Simulation summary

According to r2SCAN shifted to the HSE06 gap, TmHfF₇ (thulium hafnium fluoride) (P2₁, #4) (remark: 4f levels left out) has a direct absorption onset at α = 1 μm⁻¹ of 9.50 eV, a calculated absorption onset energy minus bandgap of 0.32 eV, a direct absorption onset at α = 10 μm⁻¹ of 9.61 eV, a direct contribution to the absorption coefficient at 589 nm of 0.00 per μm and a theoretical maximum power conversion efficiency of a 0.5 μm thick solar cell from direct absorption of 0.0 %.
At the r2SCAN shifted to the HSE06 gap level, Ba3HfNb4O15 (P4bm) shows a direct absorption onset at α = 1 μm⁻¹ of 4.25 eV, a calculated absorption onset energy minus bandgap of 0.57 eV, a direct absorption onset at α = 10 μm⁻¹ of 4.80 eV, a direct contribution to the absorption coefficient at 589 nm of 0.00 per μm and a theoretical maximum power conversion efficiency of a 0.5 μm thick solar cell from direct absorption of 0.1 %.
At the r2SCAN+rVV10 shifted to the HSE06 gap level, plumboselite (Pb₃O₂(SeO₃)) shows a direct absorption onset at α = 1 μm⁻¹ of 3.63 eV, a calculated absorption onset energy minus bandgap of 0.05 eV, a direct absorption onset at α = 10 μm⁻¹ of 4.16 eV, a direct contribution to the absorption coefficient at 589 nm of 0.00 per μm and a theoretical maximum power conversion efficiency of a 0.5 μm thick solar cell from direct absorption of 0.8 %.
At the r2SCAN shifted to the HSE06 gap level, SrTiSiO₅ (C2/c, #15) shows a direct absorption onset at α = 1 μm⁻¹ of 4.67 eV, a calculated absorption onset energy minus bandgap of 0.15 eV, a direct absorption onset at α = 10 μm⁻¹ of 4.78 eV, a direct contribution to the absorption coefficient at 589 nm of 0.00 per μm and a theoretical maximum power conversion efficiency of a 0.5 μm thick solar cell from direct absorption of 0.0 %.